Calculated properties

Compound, Symmetry, System, Theory, Remark, Result, experiment
2H-YCuO2, P63/mmc, "Ce substituting for Y, 1 in 8", HSE06, doubtful, theoretical max. energy gap near EF 2.299 eV, undoped YCuO2 (phase not stated): optical gap 3.5 eV
Ti2WSi2, P4/mbm, "neutral Ti vacancy, 30-atom cell, from the pure elements", HSE06, doubtful: it includes the strain energy of another functional's geometry, defect formation enthalpy ΔHf 3.94 eV, -
Ti4HfSe8Te2, "P-3m1, No. 164", -, r2SCAN+D3(BJ), -, DOS within ~0.4 eV of EF 0.364 states/eV per atom, -
Pd7SnP2Te2, I4/mmm, -, mBEEF, -, DOS within ~0.4 eV of EF 0.373 states/eV per atom, -